First-principles data

compound; space group; case; functional; remark; result
CaMn₂O₅; Pmmn, No. 59; uniaxial [001] strain of +1%; AM05; -; maximum local spin moment 2.421 μ_B
InCrBF6; P1; spins parallel; hybrid DFT (HSE06); -; maximum local spin moment 3.676 μ_B
CrAsSe; Pca21; spins 90° spiral; DFT-PBEsol; -; "maximum local spin moment 2.832 μ_B; magnetic energy difference ΔE vs. the FM-start calculation 61.99 meV per Cr atom"
Ru₂Ir₉Co; P4/mmm, No. 123; biaxial ε∥ = +0.5%, (100) plane; DFT (r2SCAN); doubtful; maximum local spin moment 1.933 μ_B
AcFeO₆I; P312, No. 149; -; HSE12; -; maximum local spin moment 4.180 μ_B
infinite-layer YNiO₂; P4/mmm, No. 123; -; DFT-PBEsol; doubtful; maximum local spin moment 0.131 μ_B
Ce₂GeBr₂; P3̄m1, No. 164; -; HSE06+D3(BJ); -; maximum local spin moment 0.979 μ_B
Ba₂CaRuSe₆; I4/m, No. 87; biaxial ε∥ = -1.2%, (001) plane; DFT (r2SCAN); -; "maximum local spin moment 0.000 μ_B; strain-induced change in total energy 3.795 meV/atom; average of the two in-plane principal stresses (tension taken as positive) -1.889 GPa"
Li₂MnCl₄; I4̄2m, No. 121; collinear up-up-down state; DFT (r2SCAN); -; "maximum local spin moment 4.278 μ_B; E − E(FM start) -0.123 meV per Mn atom"
MnPtSe4; C2/m; -; hybrid DFT (HSE06); -; maximum local spin moment 3.817 μ_B
Eu2MnH6; P-3m1; on the lattice of Eu2MgH6; hybrid DFT (HSE06); -; maximum local spin moment 6.827 μ_B
MnRh₃Ga₂; P3̄m1, No. 164; ↑↑ spin arrangement; DFT-PBEsol; -; "maximum local spin moment 3.573 μ_B; density of electronic states g(E) within roughly 0.4 eV on either side of the Fermi level 0.377 states/eV per atom; spin polarization near the Fermi level 37.66 %"